First-principles data

1. adsorbate-free CoSi₂(111) cut to expose an intact Si-Co-Si sandwich layer, surface Co atom (bonded to 7 Si, and to C of the adsorbate; 0.2 Å below the adsorbate-free surface's top heavy atom) beside intact adsorbed Mo(CO)6, adsorbed at an areal density of 0.91/nm²: RPBE ΔSCF on r2SCAN+rVV10 geometries (remark: its lab check passed, but had no case like this; at best metastable, as a reacted form is lower) ΔEB(Co 2p3/2) relative to the substrate line 0.40 eV
2. one added water molecule (whole or as two hydroxyls) in amorphous Ga-Zn oxide (Ga:Zn = 5:1), at a site beside a void where it rests at charge 0 as two hydroxyls, with O bonded to Ga at 1.93 Å, Ga at 2.10 Å, and O bonded to Ga at 1.90 Å, Ga at 1.97 Å: r2SCAN (remark: a learned potential made the glass; not checked against measurements, and a related check on crystals missed; one site in one model) ΔE(molecule → 2 OH) -0.05 eV
3. Te-alloyed polar Pca2₁ HfO₂ with Te on 3.12% of cation sites, cell and ions relaxed to zero stress, single Hf₃₁TeO₆₄ SQS cell, single-domain state, 1 along the long axis, 3 along P measured from the fluorite phase: LDA (remark: not checked against measurements) elastic tensor component C44 96 GPa, elastic tensor component C55 102 GPa, elastic tensor component C66 140 GPa
4. Se on Sn's site in free-standing monolayer SnSe (puckered): rev-vdW-DF2 (remark: one charge is never the lowest in HSE06 (negative U); its spin or shape changed in this method; such values missed their lab check) E(2+/+) - E_VBM -0.34 eV, E_CBM - E(2+/+) 1.35 eV, charge-state transition energy E(+2/+1) on the absolute vacuum scale -4.88 eV
5. interstitial vanadium inside the layer in free-standing monolayer 2H-WS2: dielectric-dependent range-separated hybrid r2SCAN (remark: the same atoms are lower as another defect; such values missed their lab check) E(+/0) - E_VBM 0.66 eV, E_CBM - E(+/0) 2.27 eV, charge-state transition energy E(+1/0) on the absolute vacuum scale -5.77 eV, E(0/-) - E_VBM 1.63 eV, E_CBM - E(0/-) 1.30 eV, charge-state transition energy E(0/-1) on the absolute vacuum scale -4.80 eV
6. molybdenum disilicide (MoSi₂) in I4/mmm, tetragonal, Nb-for-Mo substitution: PBEsol (remark: not checked against measurements) formation energy relative to the most stable Nb site in the extreme Mo-rich limit, where a native defect has zero formation energy 1.20 eV, formation energy relative to the most stable Nb site in the extreme Si-rich limit, where a native defect has zero formation energy 0.00 eV, ΔEf relative to the most stable Nb site (midpoint chemical potentials) 0.00 eV
7. Lu₃Ir in Pnma, orthorhombic, r2SCAN-relaxed structure, c < a < b: r2SCAN resistivity–mean free path product for transport along a, constant-λ approximation 30.2 ×10⁻¹⁶ Ω m², ρλ along the b axis at constant λ 26.0 ×10⁻¹⁶ Ω m², ρ₀λ product along c (constant mean free path approximation) 26.3 ×10⁻¹⁶ Ω m², ρλ (constant λ, from direction-averaged σ) 27.4 ×10⁻¹⁶ Ω m²
8. diamond cubic silicon, S on a lattice site next to Sn on a lattice site, charge +2, atom: Si with 3 Si at 2.35 to 2.37 Å and 1 S at 2.39 Å, 2.4 Å from the defect: r2SCAN ΔSCF (remark: such values missed their lab check; one k-point can split like atoms by about 0.3 eV; the frozen core may make Si's shifts 10 to 20% too large; less sure, as charge may have moved towards the hole) Si 2p BE shift vs. pristine crystal 1.52 eV, final-state term of the Si 2p CLS (referenced to the defect-free bulk) -0.06 eV